{"formula": "Sr3Fe2TeO9", "sg": "C2/m", "xc": "r2SCAN", "net spin moment [Bohr magnetons per atom]": 0.00}
{"formula": "tetragonal La15Ni20P20O10Cl", "sg": "I4", "case": "non-spin-polarized", "xc": "r2SCAN", "atomic volume [A^3/atom]": 16.5}
{"formula": "rhombohedral CaSb2Te4", "sg": "R-3m", "xc": "r²SCAN+rVV10", "energy of exfoliation [meV Å⁻²]": 18.9, "monolayer ionization potential [eV]": 5.278, "net magnetic moment per unit area of a freestanding monolayer [μB per nm²]": 0, "calculated difference between the minimum direct gap and the fundamental band gap of the freestanding monolayer [eV]": 0.18, "calculated band gap increase from bulk to freestanding monolayer [eV]": 0.52}
{"formula": "(015)-oriented orthorhombic MoMn2B4 surface", "sg": "Immm", "xc": "r2SCAN", "E_surf [J/m^2]": 2.25}